Calculated properties

transition-state theory on RPBE//r2SCAN+rVV10 run on a-SiO₂ slab with a surface OH concentration of 4.1 per nm², reaction (O)2ZrCl2* + H2O → (O)2ZrCl(OH)* + HCl (co-reactant's ligand exchange; following O-H* + ZrCl4 → O-ZrCl3* + HCl and then O-H* + O-ZrCl3* → (O)2ZrCl2* + HCl; the grafted Zr is bonded to two O and one OH of the surface), calculated in a cell of 1.45 square nanometers (remark: r2SCAN+rVV10 missed its lab check on barriers; one patch of a glass that a learned potential made; the products lie above the transition state) finished: log10 of the barrier-crossing rate in s⁻¹ per vacant site from the gas phase at 200 °C and 1 Torr = -0.3, log10 of the barrier-crossing rate in s⁻¹ per vacant site from the gas phase at 300 °C and 1 Torr = 0.0, log10 of the barrier-crossing rate in s⁻¹ per vacant site from the gas phase at 400 °C and 1 Torr = 0.2, base-10 logarithm of the forward reaction rate constant (s⁻¹) from the adsorbed complex at 100 °C = -1.7, base-10 logarithm of the forward reaction rate constant (s⁻¹) from the adsorbed complex at 200 °C = 1.1, base-10 logarithm of the forward reaction rate constant (s⁻¹) from the adsorbed complex at 300 °C = 3.0
transition-state theory on HSE06-D3(BJ)//r2SCAN+rVV10 run on Si(111), with one F on each top Si atom, etch step Cl2(g) → Cl (on a further Si) + Cl (on a further Si), with the surface's Si-Si and Si-Si parted, and Si-F formed (the first reaction of Cl2 near the Si-Si back bond of (*Si)SiF3; once the site has reacted with 2 F2), 1.15 nm² cell (remark: r2SCAN+rVV10 missed its lab check on barriers; an adsorbed atom starts beneath the surface; another bond may react more easily) finished: log₁₀ of the barrier-crossing rate (s⁻¹ per free site) from the gas phase at 25 °C and 1 Torr = -21.3, log₁₀ of the barrier-crossing rate (s⁻¹ per free site) from the gas phase at 250 °C and 1 Torr = -11.2, log₁₀ of the barrier-crossing rate (s⁻¹ per free site) from the gas phase at 600 °C and 1 Torr = -5.7, log10 k (k in s⁻¹, reaction from the adsorbed state, 25 °C) = -14.5, log10 k (k in s⁻¹, reaction from the adsorbed state, 250 °C) = -3.4